Crystal  Symmetry  Case  Method  Remark  Result
Ti3C2 MXene  P63/mmc, no. 194  -  LAK  -  density of electronic states g(E) within roughly 0.2 eV on either side of the Fermi level 0.313 states/eV per atom
NiAs-type MoN  P63/mmc  -  PBEsol  -  density of electronic states g(E) within roughly 0.2 eV on either side of the Fermi level 0.481 states/eV per atom; average band velocity magnitude at E_F 6.802 10⁵ m/s
TiCrAlC  P-3m1  +2% biaxial strain in the (0001) plane, other dimensions held  PBE  -  density of electronic states g(E) within roughly 0.2 eV on either side of the Fermi level 0.484 states/eV per atom; strain energy per atom 11.55 meV/atom; average in-plane stress (tensile positive) 7.123 GPa
Au3Ag3Sn2  Pmm2  -0.8% uniaxial strain along [010]  PBEsol  doubtful  density of electronic states g(E) within roughly 0.2 eV on either side of the Fermi level 0.314 states/eV per atom
NiSi2  Fm-3m  -  LDA  -  density of electronic states g(E) within roughly 0.2 eV on either side of the Fermi level 0.295 states/eV per atom; average band velocity magnitude at E_F 6.795 10⁵ m/s
rock-salt NdO  -  -  PBE  doubtful  density of electronic states g(E) within roughly 0.2 eV on either side of the Fermi level 1.351 states/eV per atom; spin polarisation in the vicinity of the Fermi level 80.63 %
WSiC2  P63mc  -3.6% biaxial strain in the (10-10) plane, other dimensions held  PBE  -  density of electronic states g(E) within roughly 0.2 eV on either side of the Fermi level 0.438 states/eV per atom; strain energy per atom 58.07 meV/atom; average in-plane stress (tensile positive) -22.79 GPa
orthorhombic NiGe  Pnma, no. 62  -  PBEsol  -  density of electronic states g(E) within roughly 0.2 eV on either side of the Fermi level 0.289 states/eV per atom
orthorhombic WP2  -  +2% uniaxial strain parallel to [010]  PBE  -  density of electronic states g(E) within roughly 0.2 eV on either side of the Fermi level 0.191 states/eV per atom; strain energy per atom 6.689 meV/atom; axial stress under uniaxial loading (tensile positive) 7.091 GPa
rhombohedral NbReS2Se2  R3m, no. 160  -  LAK  -  density of electronic states g(E) within roughly 0.2 eV on either side of the Fermi level 0.623 states/eV per atom
tetragonal Ta3Mo3N4  P4mm, no. 99  sheared by +4.5% between the [001] and [110] axes  revPBE  -  density of electronic states g(E) within roughly 0.2 eV on either side of the Fermi level 0.312 states/eV per atom
hexagonal NaSb  P63/mmc, no. 194  from an initial WZ structure  LDA  -  density of electronic states g(E) within roughly 0.2 eV on either side of the Fermi level 0.706 states/eV per atom
orthorhombic GaAlNP  Pmm2, no. 25  -  WC  doubtful  density of electronic states g(E) within roughly 0.2 eV on either side of the Fermi level 0.040 states/eV per atom
trigonal WPtS2Se2  P3m1, no. 156  -  LDA  doubtful  density of electronic states g(E) within roughly 0.2 eV on either side of the Fermi level 0.174 states/eV per atom
monoclinic TaNbVSi6  P2, no. 3  -  PBEsol  -  density of electronic states g(E) within roughly 0.2 eV on either side of the Fermi level 0.429 states/eV per atom
orthorhombic MoWO5  Amm2, no. 38  -  PW91  -  density of electronic states g(E) within roughly 0.2 eV on either side of the Fermi level 0.289 states/eV per atom
tetragonal ordered Hf0.5Ti0.5C  P4/mmm, no. 123  -  LDA  -  density of electronic states g(E) within roughly 0.2 eV on either side of the Fermi level 0.151 states/eV per atom; average band velocity magnitude at E_F 5.302 10⁵ m/s
tetragonal ordered Mg0.5Cd0.25Zn0.25Se  P4/mmm, no. 123  (110) plane strained biaxially by -1.5%  PBEsol  doubtful  density of electronic states g(E) within roughly 0.2 eV on either side of the Fermi level 0.113 states/eV per atom
PdAu  R-3m  -  PBEsol  -  density of electronic states g(E) within roughly 0.2 eV on either side of the Fermi level 0.653 states/eV per atom; average band velocity magnitude at E_F 5.141 10⁵ m/s
orthorhombic Ru3Ir  Pmm2, no. 25  (010) plane strained biaxially by +1.5%  LAK  -  density of electronic states g(E) within roughly 0.2 eV on either side of the Fermi level 0.797 states/eV per atom; average band velocity magnitude at E_F 5.896 10⁵ m/s
TaNbN2  P3m1  -  LAK  -  density of electronic states g(E) within roughly 0.2 eV on either side of the Fermi level 0.226 states/eV per atom; average band velocity magnitude at E_F 3.136 10⁵ m/s
trigonal MnTiPSb  P3m1, no. 156  at a pressure of 2 GPa  AM05  -  density of electronic states g(E) within roughly 0.2 eV on either side of the Fermi level 0.664 states/eV per atom; average band velocity magnitude at E_F 2.587 10⁵ m/s; spin polarisation in the vicinity of the Fermi level -35.86 %; largest on-site spin moment 2.339 μ_B
HfCrN2  P-3m1  -  PBE  -  density of electronic states g(E) within roughly 0.2 eV on either side of the Fermi level 0.304 states/eV per atom; average band velocity magnitude at E_F 3.872 10⁵ m/s; spin polarisation in the vicinity of the Fermi level 27.95 %; largest on-site spin moment 2.317 μ_B
rhombohedral FeNiC2O6  R-3, no. 148  -  PBE  not the ground state  density of electronic states g(E) within roughly 0.2 eV on either side of the Fermi level 0.734 states/eV per atom; spin polarisation in the vicinity of the Fermi level -43.04 %; largest on-site spin moment 3.590 μ_B
trigonal IrCuAl2  P3m1, no. 156  -  PBEsol  -  density of electronic states g(E) within roughly 0.2 eV on either side of the Fermi level 0.402 states/eV per atom; average band velocity magnitude at E_F 6.488 10⁵ m/s; intraband plasma frequency ω_p (isotropic average) 6.639 eV; Drude plasma frequency for light polarized in the basal plane 6.719 eV; intraband plasma frequency ω_p (E ∥ c) 6.478 eV; directionally averaged resistivity–mean free path product 8.993 10⁻¹⁶ Ω m²
Ca2AsVO6  I4/m  -  PBE  doubtful: the run may have ended in a false, metastable or unconverged electronic or spin state  density of electronic states g(E) within roughly 0.2 eV on either side of the Fermi level 0.447 states/eV per atom; spin polarisation in the vicinity of the Fermi level 88.51 %; largest on-site spin moment 1.352 μ_B
orthorhombic Cd5Ga3  Pmmm, no. 47  (010) plane strained biaxially by +1%  vdW-DF-C09  doubtful  density of electronic states g(E) within roughly 0.2 eV on either side of the Fermi level 0.333 states/eV per atom
Cu3Au-type Ni3Pt  -  -  LDA  -  density of electronic states g(E) within roughly 0.2 eV on either side of the Fermi level 1.762 states/eV per atom; average band velocity magnitude at E_F 2.407 10⁵ m/s; spin polarisation in the vicinity of the Fermi level -46.94 %; largest on-site spin moment 0.531 μ_B
PtGe3SSe3  R3m  -  r2SCAN  -  density of electronic states g(E) within roughly 0.2 eV on either side of the Fermi level 0.612 states/eV per atom
2H-TaS2  P63/mmc, no. 194  at a pressure of 1.5 GPa  PBE+rVV10L  -  density of electronic states g(E) within roughly 0.2 eV on either side of the Fermi level 0.748 states/eV per atom
In2CO  R-3m  -2.4% uniaxial strain along [0001], other dimensions held  PBE  -  density of electronic states g(E) within roughly 0.2 eV on either side of the Fermi level 0.185 states/eV per atom; average band velocity magnitude at E_F 4.775 10⁵ m/s; strain energy per atom 5.878 meV/atom; axial stress under uniaxial loading (tensile positive) -5.516 GPa
orthorhombic ordered NiGe0.5Si0.5  Pmn21, no. 31  +1.5% uniaxial strain parallel to [001]  vdW-DF-cx  -  density of electronic states g(E) within roughly 0.2 eV on either side of the Fermi level 0.308 states/eV per atom